Simulation summary

* GeIn2MgN4 (space group No. 121): DFT (PBEsol) elastic-constant Debye temperature TD 466.8 K
* Al2IrRu2Ti (space group No. 65): DFT (PBEsol) elastic-constant Debye temperature TD 482.9 K
* Hf2BTe (space group R-3m): DFT (PBEsol) elastic-constant Debye temperature TD 345.8 K
* Nb2Si2Ta (space group No. 127): DFT (PBEsol) elastic-constant Debye temperature TD 493.0 K